Simulation summary

| Crystal | Symmetry | Case | Method | Remark | Electron effective mass [m_e] |
|---|---|---|---|---|---|
| Pb$_4$MgSe$_3$Te$_2$ | R-3m | - | r2SCAN+rVV10 | - | 0.22 |
| C$_5$FeS$_5$ | C2/c | - | HSE06 | - | 2.84 |
| Al$_3$GaSe$_6$ | Cm | (001) plane strained biaxially by +3% | r²SCAN | doubtful | 0.45 |
| Sc$_6$YInAl$_4$N$_{12}$ | Cm | - | GGA-PBEsol | doubtful: two programs disagree under PBEsol | 0.39 |
| YZrSbO$_6$ | P-31c | - | r²SCAN | - | 0.69 |
| As2SSe2 | C2/m | - | r2SCAN+D4 | - | 0.18 |
| B$_5$AlN$_4$P$_2$ | R3 | (0001) plane strained biaxially by +0.5% | AM05 | - | 0.75 |
| SrCa$_2$Sc$_4$O$_9$ | R32 | - | r²SCAN | doubtful | 1.32 |